When a two-dimensional structure of 2H-WSSe (N = 3 layers) is calculated with r²SCAN+rVV10, the cleavage energy is 0.43 J m⁻². When the point defect $\mathrm{Pb_{Ga}}$ (site 1 of 2) in trigonal GaIn$_{2}$As$_{3}$ (space group P3m1) (1 of 6 replaced) is calculated with PW91 (remark: doubtful: it includes the strain energy of another functional's geometry), the substitution energy E$_{sub}$ is 0.81 eV. We ran PET-OMat-S (machine-learned potential) on tetragonal Co$_{2}$Sb (space group P4/nmm) and found that its lowest zone-center optical phonon frequency (negative if imaginary) is 92.08 cm⁻¹. When cubic PbSn$_{3}$Se$_{4}$ (space group Pm-3m) is calculated with PET-OMAD-S (machine-learned potential), the highest Gamma-point phonon wavenumber of the calculated cell is 100.9 cm⁻¹ and the energy of mixing ΔE$_{mix}$ (reference states: SnSe and PbSe, both in space group Fm-3m) is 3.383 meV per atom.